{"formula": "AlBP2", "sg": "P-4m2", "xc": "PBEsol", "direction-averaged hole mass m_h (harmonic mean) [m_e]": 0.312}
{"formula": "trigonal Hf₂CN₄", "sg": "#164", "xc": "HLE17", "direction-averaged hole mass m_h (harmonic mean) [m_e]": 1.546}